Simulation summary

* Fe$_5$Ni$_3$ (space group I4/mmm): DFT-PBEsol net spin moment 1.90 Bohr magnetons per atom; vs experimental value: Fe0.625Ni0.375 (alloy): saturation moment per atom = 1.914 μB (2 K, mean moment, mainly fcc)
* Y$_2$Cu$_2$Te (space group P$\bar{6}$m2): PET-OMat-S (machine-learned potential) shear modulus (VRH average) 22.62 GPa, Young's modulus E in the Hill approximation 61.13 GPa, c$_{11}$ 96.23 GPa, c$_{12}$ 58.00 GPa, c$_{13}$ 50.39 GPa, c$_{33}$ 106.3 GPa
* Sn$_4$SeS$_3$Te$_4$ (space group Cm): r²SCAN+D3(BJ) volume 28.4 Å³/atom
* CaZn$_2$O$_3$ (space group P3m1): rigid-ion Morse (force field) lowest ω$_{opt}$(Γ) (< 0 if imaginary) 43.56 cm^-1
* Tl$_2$NbSCl$_5$ (space group I4mm): DFT-r2SCAN conduction-band effective mass 1.51 m_0
* NiAu$_4$Cu$_3$ (space group Pmmm): DFT-r2SCAN volume 14.4 Å³/atom
* NbSn$_2$S$_6$ (space group R$\bar{3}$): DFT-HSE06 calculated band gap 0.00 eV
* CdLaAu$_2$Zn$_2$ (space group P$\bar{3}$m1): DFT-PBEsol (remark: doubtful: it relaxed to a cell whose proportions differ from the given one's by over 8%) c$_{33}$ 103.5 GPa, c$_{44}$ 18.39 GPa, polycrystalline Poisson's ratio ν (Hill average) 0.371, polycrystalline longitudinal sound velocity 3.440 km s⁻¹, transverse elastic wave velocity in the polycrystal 1.557 km s⁻¹, θ$_D$ from the mean sound velocity 192.3 K
* silicon(IV) selenide (space group Ibam), uniaxial strain ∥ [100]: +1.5%, transverse dimensions constant: N12 orientationally averaged effective hole mass (harmonic average) 1.667 m_0
* RuPdP (space group F$\bar{4}$3m): WC D(E) averaged from about 0.2 eV below to about 0.2 eV above E$_F$ 0.413 states/eV per atom, average electron speed at the Fermi level 6.893 10⁵ m/s
* AlGaS$_2$ (space group Cm): HLE17 orientationally averaged effective hole mass (harmonic average) 0.876 m_0
* Sc$_2$TiN$_3$ (space group I4/mmm): DFT-r2SCAN volume 10.7 Å³/atom
* KTiTe$_2$ (space group R3m): TM D(E) averaged from about 0.2 eV below to about 0.2 eV above E$_F$ 0.477 states/eV per atom, average electron speed at the Fermi level 1.383 10⁵ m/s, spin polarisation in the vicinity of the Fermi level 89.42 %, maximum local spin moment 0.843 μ_B
* Cd$_2$Al$_2$SiGeO$_8$F$_2$ (space group C2), [010] axis strained uniaxially by -2.4%: PET-OMAD-S (machine-learned potential) E$_{strained}$ − E$_{unstrained}$ 4.613 meV per atom, uniaxial normal stress (compression negative) -5.591 GPa
* KRbSe2O8F2 (space group P1): DFT-HSE06 calculated band gap 5.67 eV
* NaCuMnTeSe (space group P3m1): DFT-PBEsol net spin moment 0.99 Bohr magnetons per atom
* ReRh5Ni2 (space group I4/mmm): PET-OMat-S (machine-learned potential) ΔH$_f$ -0.03 eV/atom
* Sr$_2$Zn$_3$Al (space group P$\bar{6}$m2): DFT-PBEsol D(E) averaged from about 0.2 eV below to about 0.2 eV above E$_F$ 0.656 states/eV per atom
* MgAl$_2$Se$_4$ (space group Ama2): DFT-PBEsol volume 25.0 Å³/atom
* Ta5W4Al (space group P4/mmm): EAM (force field) volume 17.1 Å³/atom
* Tl$_6$WO$_{12}$ (space group R$\bar{3}$): PET-OMat-S (machine-learned potential) volume 14.3 Å³/atom
* LaYScGaC (space group Pmmm), biaxially strained by +1.6% in the (001) plane: DFT-PBEsol D(E) averaged from about 0.4 eV below to about 0.4 eV above E$_F$ 0.582 states/eV per atom, E$_{strained}$ − E$_{unstrained}$ 5.063 meV per atom, avg. in-plane stress (+ = tension) 2.460 GPa
* Sc4Al2O (space group I4/mmm): DFT-PBEsol (remark: doubtful: the average over energy may be far from the value at the Fermi level itself, and can even change the other way) D(E) averaged from about 0.2 eV below to about 0.2 eV above E$_F$ 0.537 states/eV per atom
* Ba$_2$Mg$_4$CoPt (space group Amm2), Amm2 atomic arrangement with 44% mixed pairs: DFT-r2SCAN net spin moment 0.19 Bohr magnetons per atom